Formula & Space group & System & Theory & Remark & Result \\
\hline
ZnSnCTe & R3m & - & PBEsol & - & density of states within about 0.4 eV of the Fermi energy 0.133 states/eV per atom \\
CoB & Pnma & (0 0 1)-oriented surface, 7.8 Å thick & LDA & - & electronic density of states at the Fermi level N(E$_{F}$) 0.669 states/eV per atom \\
HgZnSSe & P3m1 & (11-20) surface, 8.1 Å film & optB88-vdW & - & calculated E$_{g}$ 1.36 eV \\
InAlO$_{3}$ & Cm & - & r2SCAN & doubtful & hole conductivity effective mass (directional harmonic mean) 2.886 mₑ \\